First-principles data

indium hafnium sulfide (InHfS2) [R-3m] by r2SCAN → mean atomic volume 24.6 Å^3/atom
rubidium lead oxide (Rb2Pb3O6) [C2/m] by r2SCAN → effective mass of electrons 2.80 m_e
intermetallic Sc2AuGa [P4/mmm] by r2SCAN → free-carrier plasma frequency 4.49 eV, rms band velocity at the Fermi level 4.89 ×10⁵ m/s, figure of merit ρ_0λ 12.5 ×10⁻¹⁶ Ω m², min. plasma freq. 4.35 eV, ω_p,max 4.75 eV, product of resistivity and electron mean free path along the most favourable axis 11.2 ×10⁻¹⁶ Ω m²
intermetallic SrCaGaSn [Amm2] by r2SCAN → spectral width of the hyperbolic regime 0.45 eV, mean imaginary dielectric constant ε₂ due to interband transitions at wavelengths of 800 to 2500 nm 9.4
radium actinium fluoride (RaAc2F8) [C2/m] by r2SCAN → average QTAIM atomic volume of Ra 27.8 Å³, average QTAIM atomic volume of Ac 20.9 Å³, average QTAIM atomic volume of F 15.6 Å³
Ge2MnNa4Se6 [C2] by r2SCAN → distance to the convex hull 2 meV atom⁻¹, cohesive energy 3.30 eV per atom, crystallographic density D_x 4.05 g cm⁻³ [experiment: Ge2MnNa4Se6 (monoclinic): density = 4.061 g/cm³ (220 K, calculated from X-ray cell)]
silver bismuth oxide (Ag3Bi4O12) [Im-3] by r2SCAN → free-carrier plasma frequency 1.93 eV, rms band velocity at the Fermi level 3.01 ×10⁵ m/s, figure of merit ρ_0λ 41.6 ×10⁻¹⁶ Ω m²
intermetallic IrInGa [P-62m] by r2SCAN → Fermi-level DOS projected onto Ir 5d orbitals (per eV per Ir atom) 0.40, Fermi-level DOS projected onto In 5s orbitals (per eV per In atom) 0.056, Fermi-level DOS projected onto In 5p orbitals (per eV per In atom) 0.23, Fermi-level DOS projected onto Ga 4s orbitals (per eV per Ga atom) 0.063, Fermi-level DOS projected onto Ga 4p orbitals (per eV per Ga atom) 0.26